Relaxed structures from a DFT study of Si on Ga's site next to a vacancy of Ga in GaP (F-43m)

They can include metastable forms, forms that only their symmetry keeps from distorting, and reference structures, such as a clean host or a free molecule. Many lattices were held, and may come from another functional. Learned potentials proposed many of the starting structures, and made any amorphous part.

A supercell with the defect (106 Ga, 108 P and 1 Si atoms, charge -2), relaxed in r2SCAN:
215
Lattice="0 0 16.3558 0 16.3559 0 -16.3559 0 0" pbc="T T T"
Ga -2.699 2.699 0.007
P -15.037 1.306 1.289
P -12.26 15.007 1.331
P -1.334 15.043 1.334
P -9.547 1.356 1.354
P -4.097 1.365 1.362
P -12.294 4.061 1.35
P -6.816 4.09 1.361
P -1.358 4.09 1.358
P -14.993 6.81 1.357
P -9.55 6.811 1.358
P -4.086 6.815 1.361
P -12.269 9.549 1.355
P -6.814 9.547 1.359
P -1.361 9.542 1.361
P -14.983 12.274 1.351
P -9.548 12.275 1.354
P -4.076 12.283 1.361
P -6.824 14.993 1.357
Ga -8.188 0.009 2.717
Ga -2.728 0.021 2.728
Ga -10.906 2.723 2.707
Ga -5.459 2.73 2.728
Ga -0.008 2.698 2.698
Ga -13.626 5.439 2.712
Ga -8.183 5.451 2.723
Ga -2.724 5.451 2.724
Ga -16.352 8.176 2.72
Ga -10.91 8.18 2.718
Ga -5.453 8.179 2.722
Ga -13.632 10.91 2.72
Ga -8.187 10.911 2.716
Ga -2.722 10.906 2.721
Ga -16.332 13.634 2.712
Ga -10.919 13.647 2.705
Ga -5.457 13.636 2.718
Ga -13.635 16.329 2.693
P -12.286 1.361 4.066
P -6.817 1.362 4.089
P -1.362 1.364 4.097
P -14.995 4.067 4.067
P -9.546 4.086 4.086
P -4.089 4.09 4.09
P -12.271 6.811 4.084
P -6.816 6.816 4.088
P -1.36 6.814 4.087
P -14.993 9.542 4.086
P -9.543 9.542 4.085
P -4.087 9.543 4.087
P -12.266 12.272 4.083
P -6.816 12.269 4.084
P -1.362 12.282 4.075
P -14.991 14.994 4.093
P -9.546 14.995 4.082
P -4.082 14.993 4.081
Ga -10.918 -0.001 5.444
Ga -5.449 0.003 5.45
Ga -16.353 5.44 5.443
Ga -16.35 10.914 5.448
Ga -8.183 13.634 5.45
Ga -16.35 0 5.463
Ga -13.632 2.718 5.452
Ga -8.185 2.723 5.454
Ga -2.727 2.73 5.459
Ga -10.909 5.447 5.453
Ga -5.454 5.452 5.455
Ga -13.631 8.175 5.45
Ga -8.182 8.178 5.452
Ga -2.723 8.178 5.453
Ga -10.907 10.907 5.45
Ga -5.452 10.907 5.451
Ga -13.624 13.63 5.459
Ga -2.72 13.635 5.455
P -14.989 1.361 6.824
P -9.55 1.361 6.815
P -4.088 1.361 6.818
P -12.269 4.083 6.817
P -6.817 4.087 6.818
P -1.359 4.088 6.817
P -14.993 6.809 6.812
P -9.543 6.812 6.815
P -4.087 6.815 6.817
P -12.269 9.538 6.813
P -6.814 9.541 6.814
P -1.359 9.545 6.813
P -14.994 12.27 6.82
P -9.542 12.268 6.813
P -4.085 12.268 6.815
P -12.268 14.995 6.82
P -6.813 14.995 6.812
P -1.359 14.992 6.823
Ga -13.627 -0.001 8.209
Ga -2.716 0.007 8.189
Ga -16.353 2.726 8.194
Ga -10.924 2.706 8.201
Ga -5.454 2.722 8.186
Ga -13.637 5.441 8.189
Ga -8.186 5.445 8.186
Ga -2.722 5.45 8.184
Ga -16.351 8.179 8.186
Ga -10.908 8.175 8.182
Ga -5.452 8.178 8.181
Ga -13.623 10.909 8.186
Ga -8.18 10.905 8.179
Ga -2.717 10.91 8.185
Ga -16.333 13.65 8.203
Ga -10.903 13.63 8.192
Ga -5.451 13.634 8.182
Ga -8.188 16.349 8.188
P -1.352 1.353 9.549
P -9.546 4.083 9.546
P -4.085 4.085 9.547
P -12.268 6.81 9.546
P -6.815 6.812 9.543
P -9.542 9.54 9.542
P -4.085 9.541 9.543
P -12.276 12.272 9.546
P -6.814 12.268 9.541
P -1.356 12.273 9.546
P -4.084 14.994 9.545
P -12.271 1.356 9.571
P -6.815 1.361 9.551
P -14.98 4.075 9.554
P -1.357 6.808 9.551
P -14.995 9.552 9.553
P -14.985 14.997 9.57
P -9.553 15.003 9.552
Ga -8.201 2.706 10.924
Ga -2.706 2.722 10.907
Ga -16.35 5.426 10.915
Ga -10.923 5.428 10.924
Ga -5.452 5.447 10.909
Ga -13.63 8.18 10.911
Ga -8.183 8.175 10.907
Ga -2.719 8.178 10.909
Ga -16.336 10.941 10.935
Ga -10.904 10.918 10.904
Ga -5.452 10.906 10.905
Ga -8.193 13.631 10.903
Ga -2.707 13.645 10.916
Ga -5.444 16.354 10.917
Ga -16.273 0.082 10.967
Ga -13.699 2.65 10.976
Ga -13.547 13.703 10.969
Ga -10.98 16.283 10.979
P -9.572 1.357 12.271
P -4.066 1.36 12.286
P -12.27 4.056 12.271
P -6.817 4.084 12.269
P -1.347 4.057 12.296
P -14.99 6.808 12.27
P -9.546 6.811 12.268
P -4.083 6.81 12.272
P -6.814 9.539 12.269
P -1.356 9.547 12.268
P -12.273 9.554 12.272
P -14.986 12.323 12.289
P -9.549 12.275 12.275
P -4.085 12.271 12.265
P -6.822 14.996 12.268
P -1.334 15.005 12.258
P -14.842 1.213 12.396
P -12.402 15.119 12.393
Ga -10.974 13.708 13.544
Ga -8.21 0.001 13.627
Ga -16.242 2.638 13.553
Ga -5.451 2.719 13.632
Ga -13.623 5.424 13.624
Ga -8.187 5.444 13.637
Ga -2.71 5.437 13.625
Ga -16.349 8.177 13.629
Ga -10.911 8.181 13.63
Ga -5.45 8.176 13.63
Ga -13.634 10.941 13.632
Ga -8.188 10.911 13.621
Ga -2.721 10.909 13.63
Ga -5.46 13.63 13.623
Ga -2.693 16.329 13.634
Ga -10.971 2.655 13.701
Ga -16.319 13.714 13.699
P -12.391 1.225 14.847
P -1.289 1.306 15.037
P -6.824 1.363 14.989
P -14.985 4.061 14.986
P -9.55 4.081 14.983
P -4.067 4.067 14.995
P -12.27 6.809 14.991
P -6.811 6.811 14.994
P -1.357 6.81 14.992
P -14.99 9.548 14.989
P -4.087 9.543 14.992
P -9.554 9.554 14.994
P -12.291 12.325 14.983
P -6.822 12.272 14.992
P -1.353 12.273 14.982
P -9.573 15 14.983
P -4.094 14.994 14.99
P -14.966 15.174 14.959
Ga -13.552 2.643 16.246
Ga -10.966 0.087 16.275
Ga -16.334 5.433 16.334
Ga -13.629 8.178 16.349
Ga -10.937 10.943 16.334
Ga -5.449 10.916 16.349
Ga -2.713 13.634 16.331
Ga -13.702 13.717 16.315
Ga -8.206 13.652 16.331
Si -16.324 16.284 16.323
Ga -5.464 0.001 16.35
Ga -8.193 2.728 16.354
Ga -10.914 5.429 16.352
Ga -5.442 5.441 16.353
Ga -8.186 8.181 16.351
Ga -2.72 8.177 16.351
Ga -16.353 10.912 16.353
